Within r²SCAN, orthorhombic Sc3Sb2Te in Immm is found to have a resistivity ρ at 300 K of 21.0 micro-ohm cm. Within r²SCAN, hexagonal Zr3RhIrIn3 in P-6 is found to have a resistivity ρ at 300 K of 29.0 micro-ohm cm.